Formula  Case  Functional  Remark  Result
2-atom aluminum cluster on oxygen-covered Mo(110) (1/2 monolayer, three-fold hollows, 2×1)  most stable isomer identified, with any surface reaction  r²SCAN+rVV10  it reacts with the surface, and a lower structure may well be missing  minimum intra-cluster Al-Al bond length 2.70 angstrom; nearest-neighbour distance to surface O 1.72 angstrom; overall charge state of the cluster from Bader charge analysis 2.99 e; Hirshfeld net spin population N↑ − N↓ of the cluster 0.0 μ_B; adhesion energy of the cluster to the support, without cluster relaxation energy (positive = attractive) 6.33 eV
3-atom Al cluster on TiN(111) capped by 1 ML F occupying the N sites of the following layer  most stable three-dimensional or standing geometry  r²SCAN+rVV10  an idealized termination  minimum intra-cluster Al-Al bond length 2.48 angstrom; nearest-neighbour distance to surface F 1.80 angstrom; overall charge state of the cluster from Bader charge analysis 1.02 e; Hirshfeld net spin population N↑ − N↓ of the cluster 0.0 μ_B; adhesion energy of the cluster to the support, without cluster relaxation energy (positive = attractive) 0.52 eV